Relaxed structures from a DFT study of Si2Cl6 adsorbed on Si-terminated CoSi2(111) precovered with 3.6 CO per nm²

They can include metastable forms and reference structures, such as a clean host or a free molecule. Learned potentials proposed many of the starting structures, and made any amorphous part.

A slab (C4Cl6Co36O4Si74), relaxed in rev-vdW-DF2 with the first 54 atoms held:
124
Lattice="11.3475 0 0 -5.6737 9.8272 0 0 0 30" pbc="T T F"
Si 0 2.184 6
Si 3.783 2.184 6
Si 7.565 2.184 6
Si -1.891 5.46 6
Si 1.891 5.46 6
Si 5.674 5.46 6
Si -3.782 8.735 6
Si 0 8.735 6
Si 3.783 8.735 6
Co 1.891 1.092 6.772
Co 5.674 1.092 6.772
Co 9.456 1.092 6.772
Co 0 4.368 6.772
Co 3.783 4.368 6.772
Co 7.565 4.368 6.772
Co -1.891 7.643 6.772
Co 1.891 7.643 6.772
Co 5.674 7.643 6.772
Si 0 0 7.544
Si 3.783 0 7.544
Si 7.565 0 7.544
Si -1.891 3.276 7.544
Si 1.891 3.276 7.544
Si 5.674 3.276 7.544
Si -3.783 6.552 7.544
Si 0 6.552 7.544
Si 3.783 6.552 7.544
Si 1.891 1.092 9.088
Si 5.674 1.092 9.088
Si 9.456 1.092 9.088
Si 0 4.368 9.088
Si 3.783 4.368 9.088
Si 7.565 4.368 9.088
Si -1.891 7.643 9.088
Si 1.891 7.643 9.088
Si 5.674 7.643 9.088
Co 0 0 9.861
Co 3.783 0 9.861
Co 7.565 0 9.861
Co -1.891 3.276 9.861
Co 1.891 3.276 9.861
Co 5.674 3.276 9.861
Co -3.783 6.552 9.861
Co 0 6.552 9.861
Co 3.783 6.552 9.861
Si 0 2.184 10.633
Si 3.783 2.184 10.633
Si 7.565 2.184 10.633
Si -1.891 5.46 10.633
Si 1.891 5.46 10.633
Si 5.674 5.46 10.633
Si -3.782 8.735 10.633
Si 0 8.735 10.633
Si 3.783 8.735 10.633
Si -0.006 0.03 12.162
Si 3.749 -0.001 12.162
Si 1.898 3.269 12.161
Si 5.645 3.293 12.177
Si 9.444 3.263 12.177
Si 3.757 6.548 12.168
Si -3.776 6.567 12.177
Si -0.013 6.576 12.168
Si 1.895 9.826 12.167
Co 7.532 2.179 12.948
Co -1.882 5.454 12.948
Co 1.862 5.454 12.947
Co 5.663 5.489 12.948
Co 3.793 8.733 12.943
Co -0.015 8.764 12.945
Co 0.011 2.203 12.998
Co 3.77 2.166 12.999
Co -3.815 8.756 13
Si 5.659 1.097 13.722
Si 9.441 1.099 13.685
Si -0.01 4.377 13.722
Si 3.769 4.379 13.692
Si 7.552 4.376 13.684
Si -1.902 7.649 13.691
Si 1.878 7.652 13.675
Si 5.657 7.653 13.724
Si 1.878 1.101 13.753
Si 7.491 2.172 15.228
Si -1.866 5.444 15.229
Si 1.824 5.476 15.222
Si 5.653 5.528 15.229
Si 3.78 8.71 15.217
Si -0.001 8.787 15.22
Si -0.008 2.233 15.281
Si 3.782 2.169 15.284
Si -3.841 8.744 15.283
Co 9.426 1.105 15.991
Co 3.763 4.39 16.003
Co 7.542 4.382 15.995
Co -1.91 7.652 16.002
Co 1.867 7.66 15.994
Co 1.866 1.108 16.389
Co 5.645 1.113 16.368
Co -0.027 4.375 16.372
Co 5.656 7.657 16.365
Si 11.222 0.058 16.638
Si 9.328 3.235 16.639
Si 5.659 3.406 16.644
Si -3.708 6.5 16.645
Si 3.671 6.526 16.648
Si -1.903 9.73 16.648
Si 1.947 9.787 16.645
Si 1.96 3.358 16.65
Si -0.014 6.66 16.65
C 1.853 1.104 18.136
C 5.651 1.212 18.109
C -0.136 4.305 18.111
C 5.738 7.599 18.107
O 1.842 1.102 19.299
O 5.64 1.275 19.271
O -0.199 4.246 19.271
O 5.795 7.571 19.268
Cl 9.035 0.228 19.833
Cl 2.766 5.891 19.985
Cl -0.075 7.683 19.963
Si 1.585 7.179 21.067
Si 2.789 9.123 21.577
Cl 7.265 0.554 22.654
Cl 4.452 8.626 22.655
Cl 0.997 6.26 22.795

A slab (C4Cl6Co36O4Si74), relaxed in rev-vdW-DF2 with the first 54 atoms held:
124
Lattice="11.3475 0 0 -5.6737 9.8272 0 0 0 30" pbc="T T F"
Si 0 2.184 6
Si 3.783 2.184 6
Si 7.565 2.184 6
Si -1.891 5.46 6
Si 1.891 5.46 6
Si 5.674 5.46 6
Si -3.782 8.735 6
Si 0 8.735 6
Si 3.783 8.735 6
Co 1.891 1.092 6.772
Co 5.674 1.092 6.772
Co 9.456 1.092 6.772
Co 0 4.368 6.772
Co 3.783 4.368 6.772
Co 7.565 4.368 6.772
Co -1.891 7.643 6.772
Co 1.891 7.643 6.772
Co 5.674 7.643 6.772
Si 0 0 7.544
Si 3.783 0 7.544
Si 7.565 0 7.544
Si -1.891 3.276 7.544
Si 1.891 3.276 7.544
Si 5.674 3.276 7.544
Si -3.783 6.552 7.544
Si 0 6.552 7.544
Si 3.783 6.552 7.544
Si 1.891 1.092 9.088
Si 5.674 1.092 9.088
Si 9.456 1.092 9.088
Si 0 4.368 9.088
Si 3.783 4.368 9.088
Si 7.565 4.368 9.088
Si -1.891 7.643 9.088
Si 1.891 7.643 9.088
Si 5.674 7.643 9.088
Co 0 0 9.861
Co 3.783 0 9.861
Co 7.565 0 9.861
Co -1.891 3.276 9.861
Co 1.891 3.276 9.861
Co 5.674 3.276 9.861
Co -3.783 6.552 9.861
Co 0 6.552 9.861
Co 3.783 6.552 9.861
Si 0 2.184 10.633
Si 3.783 2.184 10.633
Si 7.565 2.184 10.633
Si -1.891 5.46 10.633
Si 1.891 5.46 10.633
Si 5.674 5.46 10.633
Si -3.782 8.735 10.633
Si 0 8.735 10.633
Si 3.783 8.735 10.633
Si 3.772 6.558 12.15
Si 7.566 0.003 12.161
Si 1.901 3.288 12.179
Si 5.643 3.289 12.178
Si 9.447 3.265 12.183
Si -3.794 6.578 12.167
Si -0.009 6.579 12.168
Si -1.902 9.818 12.172
Si 5.65 9.826 12.161
Co 0.012 2.176 12.947
Co 7.533 2.182 12.949
Co -1.902 5.471 12.906
Co 1.884 5.49 12.95
Co 3.772 2.165 13.002
Co 5.66 5.489 12.95
Co 3.772 8.718 12.991
Co -3.814 8.754 12.998
Co 0.011 8.755 12.997
Si 1.877 1.099 13.749
Si 5.664 1.1 13.746
Si 9.444 1.102 13.678
Si -0.012 4.377 13.669
Si 3.77 4.379 13.699
Si 7.551 4.38 13.678
Si -1.903 7.649 13.69
Si 1.882 7.65 13.721
Si 5.657 7.65 13.725
Si 0.001 2.216 15.228
Si 7.52 2.224 15.23
Si -1.914 5.451 15.169
Si 1.847 5.519 15.225
Si 5.674 5.52 15.226
Si 3.763 2.187 15.294
Si -3.845 8.734 15.281
Si 0.019 8.737 15.278
Si 3.76 8.698 15.266
Co 9.434 1.11 15.98
Co -0.02 4.382 15.987
Co 3.758 4.387 16.012
Co 7.54 4.388 16.004
Co -1.912 7.654 16.002
Co 1.873 1.106 16.372
Co 5.647 1.111 16.368
Co 1.866 7.67 16.384
Co 5.648 7.667 16.38
Si 7.632 0.084 16.625
Si 11.236 0.079 16.63
Si -1.911 3.309 16.633
Si -1.909 9.735 16.624
Si 1.858 3.4 16.65
Si 5.659 3.408 16.658
Si -3.704 6.501 16.676
Si -0.116 6.496 16.663
Si 3.756 6.462 16.666
C 1.928 1.103 18.118
C 5.63 1.156 18.115
C 5.702 7.682 18.125
C 1.818 7.758 18.126
O 1.971 1.085 19.279
O 5.619 1.175 19.277
O 5.724 7.701 19.287
O 1.795 7.836 19.286
Cl 9.887 1.833 19.837
Cl -1.199 5.923 19.939
Cl 1.845 4.493 20.012
Si 0.113 4.815 21.07
Si -0.895 2.765 21.584
Cl 0.424 1.58 22.598
Cl 8.791 3.116 22.724
Cl 0.556 5.831 22.786

A slab (C4Cl6Co36O4Si74), relaxed in rev-vdW-DF2 with the first 54 atoms held:
124
Lattice="11.3475 0 0 -5.6737 9.8272 0 0 0 30" pbc="T T F"
Si 0 2.184 6
Si 3.783 2.184 6
Si 7.565 2.184 6
Si -1.891 5.46 6
Si 1.891 5.46 6
Si 5.674 5.46 6
Si -3.782 8.735 6
Si 0 8.735 6
Si 3.783 8.735 6
Co 1.891 1.092 6.772
Co 5.674 1.092 6.772
Co 9.456 1.092 6.772
Co 0 4.368 6.772
Co 3.783 4.368 6.772
Co 7.565 4.368 6.772
Co -1.891 7.643 6.772
Co 1.891 7.643 6.772
Co 5.674 7.643 6.772
Si 0 0 7.544
Si 3.783 0 7.544
Si 7.565 0 7.544
Si -1.891 3.276 7.544
Si 1.891 3.276 7.544
Si 5.674 3.276 7.544
Si -3.783 6.552 7.544
Si 0 6.552 7.544
Si 3.783 6.552 7.544
Si 1.891 1.092 9.088
Si 5.674 1.092 9.088
Si 9.456 1.092 9.088
Si 0 4.368 9.088
Si 3.783 4.368 9.088
Si 7.565 4.368 9.088
Si -1.891 7.643 9.088
Si 1.891 7.643 9.088
Si 5.674 7.643 9.088
Co 0 0 9.861
Co 3.783 0 9.861
Co 7.565 0 9.861
Co -1.891 3.276 9.861
Co 1.891 3.276 9.861
Co 5.674 3.276 9.861
Co -3.783 6.552 9.861
Co 0 6.552 9.861
Co 3.783 6.552 9.861
Si 0 2.184 10.633
Si 3.783 2.184 10.633
Si 7.565 2.184 10.633
Si -1.891 5.46 10.633
Si 1.891 5.46 10.633
Si 5.674 5.46 10.633
Si -3.782 8.735 10.633
Si 0 8.735 10.633
Si 3.783 8.735 10.633
Si -0.008 0.027 12.162
Si 1.897 3.268 12.162
Si 5.647 3.292 12.177
Si 9.442 3.263 12.177
Si 3.757 6.549 12.166
Si -3.775 6.568 12.177
Si -0.013 6.577 12.168
Si -1.923 9.824 12.162
Si 1.895 9.824 12.166
Co 7.534 2.177 12.95
Co -1.882 5.455 12.947
Co 1.862 5.455 12.944
Co 5.663 5.489 12.946
Co 3.791 8.732 12.947
Co -0.014 8.763 12.95
Co 0.008 2.201 12.993
Co 3.772 2.165 12.997
Co -3.815 8.755 13
Si 1.878 1.101 13.75
Si 5.661 1.095 13.723
Si 9.44 1.097 13.691
Si -0.011 4.377 13.719
Si 3.77 4.378 13.687
Si 7.553 4.375 13.682
Si -1.902 7.649 13.694
Si 1.877 7.652 13.682
Si 5.657 7.653 13.725
Si 7.494 2.169 15.232
Si -1.868 5.445 15.23
Si 1.827 5.483 15.213
Si 5.653 5.527 15.228
Si 3.776 8.705 15.22
Si -0.003 8.787 15.228
Si -0.017 2.229 15.269
Si 3.793 2.162 15.281
Si -3.84 8.745 15.284
Co 9.425 1.103 16.005
Co 3.766 4.388 15.995
Co 7.542 4.381 15.99
Co -1.913 7.652 16.006
Co 1.865 7.656 16.009
Co -0.021 4.371 16.35
Co 1.861 1.112 16.373
Co 5.647 1.109 16.373
Co 5.655 7.655 16.364
Si 11.224 0.053 16.633
Si 9.332 3.241 16.642
Si 1.966 3.356 16.612
Si 5.661 3.402 16.643
Si -3.713 6.502 16.644
Si 3.669 6.517 16.656
Si -0.023 6.657 16.655
Si -1.91 9.732 16.665
Si 1.952 9.784 16.66
C 1.76 1.223 18.112
C 5.709 1.185 18.116
C 0.011 4.265 18.088
C 5.683 7.616 18.108
O 0.059 4.172 19.247
O 5.745 1.233 19.277
O 1.672 1.316 19.268
O 5.696 7.606 19.271
Cl 8.21 4.939 19.909
Cl 0.487 7.344 20.071
Cl -2.418 8.894 20.583
Si -1.101 7.535 21.363
Si -2.298 5.546 21.689
Cl -1.108 4.068 22.444
Cl 7.544 5.967 23.012
Cl -0.402 8.193 23.17
